First-principles data

When CsBrF2 (space group Pnnm, no. 58) (at a pressure of 4 GPa) is calculated with r2SCAN, the lattice parameter a is 4.592 angstrom, the lattice constant b is 7.182 angstrom, the cell length c is 5.291 angstrom, the density ρ is 4.773 g cm⁻³, the avg. NN distance rNN is 2.189 angstrom and the d_min(F–first shell) is 1.965 angstrom.
We ran r2SCAN on MgAgP (space group P4/nmm, no. 129) and found that its atomic volume is 18 Å³/atom.
We ran r2SCAN+rVV10 on Sn6S2Se3Te (space group P2/m) and found that its atomic volume is 27 Å³/atom.
We ran HISS on Cd5HgS2Te4 (space group P3m1) and found that its calculated minimum direct band gap is 1.039 eV.